Relaxed structures from a DFT study of Bi on P's site at the In core of the 90° Shockley partial in InP (F-43m)

They can include metastable forms and reference structures, such as a clean host or a free molecule. Learned potentials proposed many of the starting structures, and made any amorphous part.

The defect in the dipole's cell (BiIn288P287), relaxed in r2SCAN:
576
Lattice="20.4103 -20.5032 0.021 22.9027 20.5032 -0.0398 0 0 16.707" pbc="T T T"
P 21.262 -17.519 0.041
In 23.647 -16.653 0.036
P 16.289 -14.091 0.038
P 23.532 -14.096 0.024
In 18.704 -13.24 0.026
In 25.912 -13.203 0.025
P 11.416 -10.688 0.032
P 18.676 -10.675 0.013
P 25.883 -10.655 0.01
In 13.839 -9.823 0.029
In 21.088 -9.823 0.008
In 28.28 -9.799 0.014
P 13.885 -7.247 0.024
In 8.943 -6.408 0.02
In 16.318 -6.398 0.009
In 30.708 -6.411 -0.003
P 37.697 -3.904 0.009
P 8.85 -3.844 0.002
P 16.448 -3.832 0.009
In 3.97 -2.993 0.017
P 3.662 -0.437 0.033
P 19.318 -0.447 -0.006
P 39.79 -0.443 -0.001
In 1.227 0.435 0.044
P 36.903 2.936 0.031
In 39.311 3.848 0.015
P 31.886 6.343 0.021
P 24.594 6.422 -0.019
P 17.448 6.467 -0.01
In 34.312 7.228 0.005
In 19.843 7.308 -0.017
In 27.021 7.257 -0.015
P 27.047 9.82 -0.009
P 19.839 9.854 -0.004
In 15.049 10.667 0.01
In 22.24 10.7 -0.01
In 29.469 10.66 0.003
P 29.433 13.228 -0.012
P 22.186 13.253 -0.002
In 17.397 14.06 -0.006
In 24.589 14.099 -0.01
P 24.469 16.655 -0.01
In 19.648 17.503 -0.004
In 14.592 0.62 0.124
In 31.89 3.758 0.059
P 15.008 13.205 0.052
In 33.204 -3.069 0.218
P 33.95 -0.605 0.832
In 12.072 0.715 1.311
P 35.976 -0.609 1.805
P 29.985 -0.491 1.912
In 25.393 0.449 1.942
P 27.208 -3.856 2.041
P 12.701 -3.712 2.034
In 29.611 -3.033 2.04
P 22.954 -0.435 2.01
P 25.708 2.994 2.034
P 11.46 3.117 2
In 28.172 3.812 2.035
In 13.817 4.022 2.032
P 17.653 -17.509 2.132
In 20.056 -16.651 2.125
P 19.923 -14.095 2.112
P 27.11 -14.083 2.1
In 15.026 -13.284 2.125
In 22.323 -13.241 2.106
P 15.032 -10.698 2.122
P 22.286 -10.683 2.094
P 29.455 -10.685 2.092
In 31.859 -9.875 2.076
In 10.213 -9.802 2.121
In 17.457 -9.841 2.104
In 24.683 -9.818 2.094
P 17.51 -7.271 2.098
P 24.712 -7.264 2.077
P 31.841 -7.349 2.069
P 10.223 -7.214 2.106
In 19.936 -6.416 2.085
In 27.112 -6.41 2.073
In 12.655 -6.312 2.075
P 5.206 -3.855 2.115
P 20.086 -3.855 2.075
In 36.512 -3.116 2.113
In 7.624 -2.999 2.121
In 22.512 -2.972 2.051
In 15.232 -2.947 2.084
P 15.799 -0.427 2.117
In 4.796 0.425 2.144
In 18.22 0.444 2.103
In 40.893 0.444 2.101
P 4.436 2.972 2.102
P 18.486 2.996 2.083
In 35.549 3.696 2.096
In 6.799 3.875 2.073
In 20.895 3.866 2.073
P 35.507 6.302 2.086
P 20.997 6.422 2.077
P 28.241 6.382 2.064
P 13.858 6.536 2.072
In 30.678 7.22 2.11
In 9.085 7.28 2.082
In 16.268 7.312 2.079
In 23.406 7.279 2.075
P 16.253 9.845 2.095
P 23.428 9.836 2.083
P 30.699 9.803 2.091
In 18.644 10.702 2.089
In 25.841 10.68 2.082
P 18.583 13.247 2.101
P 25.799 13.241 2.083
In 20.973 14.104 2.088
In 28.213 14.085 2.082
P 20.844 16.656 2.092
In 23.232 17.515 2.075
P 22.913 20.068 2.067
In 34.227 -6.527 2.191
P 7.244 -0.444 2.179
P 33.026 2.878 2.207
P 34.163 -4.001 2.342
In 32.307 0.402 2.513
In 28.808 0.419 3.977
P 30.618 -4.079 4.109
P 23.66 -3.849 4.142
In 26.066 -2.981 4.123
P 19.41 -0.455 4.148
P 26.413 -0.436 4.093
P 39.584 -0.431 4.102
In 21.829 0.442 4.123
In 37.08 0.407 4.112
P 29.349 2.938 4.147
P 22.087 2.993 4.145
In 24.514 3.852 4.133
P 21.257 -17.521 4.213
In 23.648 -16.661 4.204
P 16.278 -14.114 4.205
P 23.517 -14.109 4.194
In 18.693 -13.256 4.197
In 25.905 -13.251 4.188
P 11.416 -10.699 4.207
P 18.671 -10.692 4.19
P 25.855 -10.704 4.179
In 28.249 -9.867 4.176
In 13.824 -9.785 4.199
In 21.082 -9.837 4.182
P 21.126 -7.277 4.171
P 28.235 -7.332 4.161
P 13.847 -7.189 4.19
In 30.651 -6.592 4.164
In 8.978 -6.38 4.203
In 16.303 -6.398 4.181
In 23.531 -6.405 4.161
P 37.672 -3.865 4.239
P 8.954 -3.803 4.192
P 16.429 -3.832 4.17
In 3.941 -3.013 4.2
In 11.441 -3.016 4.184
In 18.898 -2.982 4.159
P 3.584 -0.463 4.188
Bi 11.514 -0.159 4.168
In 1.161 0.429 4.197
In 8.504 0.553 4.18
In 14.702 0.585 4.166
P 7.985 3.046 4.174
P 36.857 2.962 4.171
P 14.893 3.114 4.165
In 39.292 3.824 4.164
In 10.359 3.894 4.168
In 17.328 3.887 4.164
P 10.295 6.44 4.163
P 17.415 6.436 4.174
P 24.61 6.411 4.153
P 31.872 6.351 4.222
In 34.311 7.211 4.18
In 12.664 7.333 4.163
In 19.816 7.288 4.167
In 27.036 7.251 4.156
P 19.824 9.839 4.18
P 27.061 9.818 4.165
P 12.643 9.856 4.162
In 15.058 10.642 4.194
In 22.225 10.692 4.172
In 29.482 10.669 4.179
P 15.024 13.167 4.237
P 22.168 13.246 4.179
P 29.461 13.243 4.169
In 17.383 14.09 4.195
In 24.571 14.09 4.171
P 24.442 16.646 4.168
In 19.62 17.532 4.168
In 31.847 3.772 4.285
In 32.915 -3.136 4.409
P 32.193 -0.649 4.923
P 30.154 -0.664 5.855
In 27.089 -6.45 6.247
P 20.088 -3.852 6.244
P 27.147 -3.901 6.22
In 29.549 -3.153 6.181
In 22.516 -2.976 6.238
P 7.238 -0.445 6.181
P 15.808 -0.427 6.211
P 22.925 -0.436 6.24
P 36.061 -0.45 6.243
In 4.788 0.422 6.234
In 18.234 0.44 6.207
In 40.788 0.425 6.221
In 25.345 0.452 6.224
P 18.492 2.994 6.239
P 25.687 2.996 6.232
In 28.141 3.831 6.224
In 20.904 3.86 6.23
P 21.001 6.417 6.249
In 9.084 7.277 6.244
In 23.412 7.272 6.243
P 22.846 20.071 6.214
P 17.611 -17.518 6.297
In 20.021 -16.668 6.291
P 19.904 -14.108 6.288
P 27.109 -14.086 6.275
In 22.306 -13.255 6.279
In 15.067 -13.245 6.296
P 15.049 -10.67 6.278
P 22.27 -10.697 6.273
P 29.452 -10.688 6.262
In 31.853 -9.867 6.282
In 10.219 -9.814 6.304
In 17.471 -9.826 6.278
In 24.667 -9.836 6.261
P 17.517 -7.261 6.264
P 24.688 -7.284 6.252
P 31.83 -7.341 6.277
P 10.227 -7.222 6.295
In 34.223 -6.513 6.334
In 19.941 -6.412 6.259
In 12.657 -6.315 6.308
P 5.205 -3.857 6.284
P 12.704 -3.713 6.33
In 7.622 -2.999 6.262
In 36.445 -2.983 6.315
In 15.236 -2.948 6.26
P 4.436 2.969 6.262
P 11.459 3.117 6.336
In 35.636 3.812 6.301
In 6.799 3.873 6.276
In 13.815 4.022 6.296
P 28.234 6.394 6.252
P 35.556 6.384 6.27
P 13.857 6.536 6.255
In 30.672 7.235 6.305
In 16.265 7.317 6.269
P 16.249 9.85 6.292
P 23.431 9.83 6.255
P 30.698 9.812 6.275
In 18.638 10.71 6.268
In 25.845 10.673 6.255
P 25.799 13.235 6.255
P 18.573 13.255 6.287
In 20.96 14.119 6.263
In 28.212 14.081 6.255
P 20.822 16.67 6.262
In 23.211 17.523 6.25
P 34.146 -3.996 6.418
P 33.197 2.964 6.358
In 33.635 0.451 6.691
In 12.072 0.713 7.019
In 29.167 0.399 8.136
P 26.638 -0.439 8.223
In 14.593 0.621 8.198
In 25.897 -13.223 8.349
P 25.859 -10.679 8.348
In 28.255 -9.836 8.342
P 28.254 -7.298 8.338
In 23.535 -6.402 8.344
P 30.652 -3.954 8.312
P 16.453 -3.834 8.335
P 23.676 -3.841 8.328
In 18.909 -2.989 8.332
In 26.089 -2.96 8.315
P 3.622 -0.438 8.333
P 19.327 -0.449 8.319
P 39.69 -0.432 8.339
In 1.171 0.423 8.325
In 21.748 0.443 8.315
P 22.066 2.99 8.324
P 29.407 2.95 8.28
P 15.019 3.132 8.341
In 17.401 3.932 8.339
In 24.495 3.859 8.32
P 24.599 6.415 8.336
In 27.027 7.248 8.343
In 19.841 7.31 8.34
P 12.65 9.828 8.346
P 27.05 9.812 8.347
In 22.237 10.706 8.343
P 22.179 13.259 8.345
In 24.582 14.104 8.342
P 24.458 16.66 8.331
P 21.243 -17.527 8.37
In 23.631 -16.666 8.363
P 16.281 -14.107 8.387
P 23.518 -14.11 8.36
In 18.693 -13.25 8.38
P 11.42 -10.704 8.396
P 18.67 -10.683 8.371
In 13.84 -9.829 8.377
In 21.082 -9.829 8.362
P 13.887 -7.251 8.359
P 21.125 -7.266 8.353
In 30.653 -6.481 8.355
In 8.944 -6.411 8.377
In 16.32 -6.4 8.356
P 8.851 -3.846 8.377
P 37.635 -3.844 8.406
In 3.96 -2.991 8.374
In 11.272 -2.966 8.394
In 37.209 0.341 8.426
In 8.138 0.433 8.369
P 36.873 2.925 8.37
P 7.941 2.996 8.368
In 31.897 3.75 8.438
In 39.276 3.825 8.359
In 10.27 3.973 8.387
P 31.89 6.338 8.388
P 10.255 6.498 8.361
P 17.447 6.468 8.35
In 34.322 7.205 8.378
In 12.661 7.301 8.357
P 19.837 9.856 8.351
In 15.043 10.681 8.381
In 29.472 10.655 8.365
P 14.989 13.216 8.425
P 29.435 13.224 8.35
In 17.358 14.119 8.368
In 19.597 17.528 8.351
In 33.004 -3.056 8.492
P 10.501 -0.488 8.603
P 33.661 -0.699 8.877
P 29.971 -0.505 10.347
P 15.686 -0.388 10.303
In 25.392 0.435 10.312
P 27.084 -14.053 10.439
P 22.282 -10.689 10.446
P 29.446 -10.635 10.44
In 31.863 -9.851 10.444
In 24.679 -9.826 10.44
P 24.703 -7.273 10.432
P 31.852 -7.328 10.428
In 12.665 -6.36 10.426
In 19.936 -6.407 10.443
In 27.101 -6.419 10.424
P 27.188 -3.869 10.41
P 12.745 -3.774 10.372
P 20.079 -3.843 10.433
In 22.512 -2.972 10.413
In 29.588 -3.036 10.407
In 15.239 -2.929 10.398
P 22.931 -0.431 10.386
In 18.136 0.444 10.373
In 40.9 0.432 10.406
P 4.388 2.982 10.442
P 18.495 2.987 10.423
P 25.71 2.983 10.392
In 28.181 3.796 10.395
In 6.741 3.908 10.425
In 13.825 3.903 10.435
In 20.901 3.861 10.416
P 13.836 6.446 10.441
P 21 6.417 10.427
P 28.246 6.371 10.421
In 9.045 7.342 10.423
In 16.238 7.282 10.438
In 23.407 7.28 10.425
P 23.432 9.838 10.432
In 18.628 10.696 10.437
In 25.844 10.688 10.432
P 18.572 13.243 10.44
P 25.805 13.25 10.432
In 20.961 14.105 10.433
In 28.218 14.104 10.438
P 20.836 16.653 10.422
In 23.219 17.515 10.416
P 22.92 20.068 10.382
P 17.637 -17.516 10.473
In 20.037 -16.659 10.463
P 19.922 -14.099 10.46
In 15.028 -13.295 10.479
In 22.321 -13.246 10.45
P 15.038 -10.705 10.47
In 10.213 -9.805 10.482
In 17.457 -9.832 10.46
P 17.507 -7.257 10.455
P 10.223 -7.212 10.466
In 34.221 -6.422 10.545
P 5.215 -3.836 10.472
In 7.624 -2.929 10.479
In 36.484 -2.87 10.499
P 7.133 -0.395 10.54
P 36.046 -0.389 10.538
In 4.712 0.433 10.473
P 11.413 3.093 10.483
In 35.586 3.639 10.49
P 35.521 6.269 10.453
In 30.687 7.205 10.482
P 16.239 9.823 10.456
P 30.702 9.795 10.453
P 34.15 -3.899 10.625
P 33.058 2.832 10.559
In 32.385 0.317 10.772
In 11.027 0.604 10.822
In 28.803 0.421 12.376
In 37.44 0.412 12.431
P 23.51 -14.101 12.546
In 25.894 -13.234 12.54
P 18.683 -10.675 12.545
P 25.853 -10.688 12.532
In 21.094 -9.827 12.537
In 28.24 -9.834 12.527
P 21.13 -7.267 12.528
P 28.242 -7.304 12.516
P 13.86 -7.212 12.543
In 30.658 -6.561 12.514
In 16.299 -6.365 12.533
In 23.538 -6.404 12.521
P 30.645 -4.05 12.472
P 37.705 -3.857 12.535
P 16.407 -3.786 12.523
P 23.661 -3.848 12.509
P 9.044 -3.664 12.542
In 3.933 -3 12.548
In 11.607 -3.008 12.534
In 18.881 -2.963 12.512
In 26.072 -2.987 12.498
P 12.452 -0.559 12.526
P 3.541 -0.457 12.534
P 19.266 -0.418 12.499
P 26.407 -0.442 12.471
In 1.136 0.432 12.532
In 21.727 0.442 12.47
In 14.785 0.46 12.518
In 8.465 0.614 12.525
P 29.359 2.937 12.514
P 14.952 3.004 12.517
P 22.077 2.988 12.496
P 7.891 3.122 12.526
In 17.349 3.868 12.515
In 24.507 3.852 12.481
In 39.321 3.852 12.53
In 10.233 4.066 12.522
P 17.412 6.416 12.524
P 24.613 6.415 12.503
P 10.255 6.574 12.518
In 34.319 7.199 12.528
In 12.672 7.327 12.518
In 19.811 7.278 12.514
In 27.038 7.266 12.501
P 19.823 9.828 12.52
P 27.075 9.839 12.514
P 12.653 9.856 12.519
In 15.055 10.674 12.543
In 22.222 10.689 12.519
In 29.499 10.707 12.529
P 22.169 13.242 12.52
P 29.5 13.294 12.519
In 17.393 14.108 12.533
In 24.569 14.091 12.518
P 24.438 16.645 12.51
In 19.662 17.527 12.526
P 21.231 -17.519 12.561
In 23.617 -16.653 12.553
P 16.307 -14.089 12.561
In 18.716 -13.238 12.55
P 11.421 -10.707 12.562
In 13.834 -9.803 12.55
In 9.018 -6.283 12.552
P 39.868 -0.428 12.56
P 36.927 2.961 12.575
In 31.883 3.709 12.641
P 31.889 6.309 12.585
P 15.024 13.205 12.576
In 32.948 -3.091 12.729
P 32.28 -0.609 13.362
P 30.212 -0.626 14.242
In 11.03 0.603 14.232
In 29.604 -3.11 14.546
P 36.26 -0.455 14.53
P 7.14 -0.394 14.516
P 19.924 -14.091 14.646
P 27.089 -14.046 14.642
In 15.081 -13.235 14.647
In 22.325 -13.241 14.642
P 15.056 -10.662 14.639
P 22.286 -10.684 14.63
P 29.449 -10.623 14.622
In 10.214 -9.804 14.642
In 17.475 -9.81 14.629
In 24.684 -9.824 14.625
In 31.862 -9.834 14.627
P 24.71 -7.272 14.611
P 31.854 -7.303 14.624
P 10.223 -7.21 14.639
P 17.512 -7.241 14.616
In 19.939 -6.399 14.612
In 27.111 -6.432 14.611
P 27.199 -3.883 14.589
P 5.217 -3.838 14.624
P 20.071 -3.838 14.597
In 22.5 -2.972 14.592
In 36.538 -3.001 14.622
In 7.626 -2.928 14.604
In 15.24 -2.928 14.65
P 22.867 -0.426 14.576
In 4.723 0.437 14.588
In 18.147 0.444 14.637
In 25.29 0.462 14.561
In 40.973 0.458 14.642
P 4.394 2.986 14.62
P 18.5 2.988 14.602
P 25.676 3.002 14.584
P 11.412 3.093 14.562
In 28.129 3.849 14.564
In 35.686 3.833 14.648
In 6.745 3.913 14.627
In 13.824 3.9 14.601
In 20.907 3.859 14.586
P 13.838 6.442 14.594
P 21.001 6.417 14.598
P 28.229 6.41 14.601
P 35.568 6.399 14.629
In 30.672 7.234 14.639
In 16.238 7.281 14.613
In 23.411 7.276 14.59
In 9.049 7.351 14.61
P 16.239 9.823 14.628
P 23.433 9.835 14.604
P 30.698 9.814 14.621
In 18.634 10.68 14.61
In 25.847 10.682 14.602
P 18.587 13.225 14.611
P 25.806 13.245 14.602
In 20.973 14.096 14.616
In 28.219 14.102 14.6
P 20.854 16.645 14.616
In 23.236 17.513 14.611
P 22.971 20.069 14.628
P 17.644 -17.503 14.672
In 20.047 -16.648 14.661
In 34.247 -6.471 14.684
In 12.666 -6.359 14.661
P 12.746 -3.773 14.697
P 15.694 -0.387 14.728
P 33.257 2.922 14.747
P 34.204 -3.935 14.759
In 33.923 0.432 15.057
P 10.494 -0.491 16.448
In 29.109 0.435 16.447
P 26.606 -0.425 16.552
In 37.383 0.393 16.614
P 29.394 2.975 16.623
P 21.13 -7.261 16.701
P 28.305 -7.251 16.703
In 23.54 -6.397 16.695
P 30.79 -3.853 16.674
P 23.68 -3.836 16.673
In 11.271 -2.967 16.676
In 18.902 -2.987 16.7
In 26.091 -2.953 16.659
In 8.134 0.434 16.693
In 21.734 0.45 16.673
P 7.94 2.998 16.687
P 22.06 2.996 16.686
P 15.02 3.131 16.694
In 17.402 3.932 16.688
In 24.487 3.868 16.672
In 10.269 3.974 16.658
P 10.255 6.5 16.672
In 12.662 7.3 16.674
P 12.653 9.828 16.679
